Calculated properties

[rev-vdW-DF2] isolated fluorine adatom on an unsupported 2H-WTe2 monolayer: equilibrium charge state at midgap = -1 e
[r2SCAN+rVV10] P on S's site in free-standing monolayer MoS2 (2H) under 2% biaxial compression: equilibrium charge state at midgap = -1 e
[HSE06 hybrid DFT] As_Se in free-standing monolayer GaSe (remark: a charge is only barely stable): equilibrium charge state at midgap = -1 e, maximum stable charge state = 1 e, lowest thermodynamically stable charge state = -1 e
[rev-vdW-DF2] OH on S's site in free-standing monolayer PdS2 (pentagonal): equilibrium charge state at midgap = 0.00 e
[r2SCAN+rVV10] 2% biaxially tensile-strained free-standing ML 2H-WS2 containing one P_S defect: equilibrium charge state at midgap = -1 e
[r2SCAN+rVV10] P on N's site beside a vacancy of N in free-standing monolayer h-BN: equilibrium charge state at midgap = 0.00 e